Computed values

At the r²SCAN level, Mg6IrPt5 [Cmmm] shows a bandgap calculated with spin–orbit coupling (SOC) of 0.00 eV.